{"compound": "ordered Ge0.5Sn0.5Te0.5Se0.5", "space_group": "No. 8", "method": "LDA", "remark": "doubtful: it includes the strain energy of another functional's geometry", "enthalpy of formation [eV atom⁻¹]": -0.2}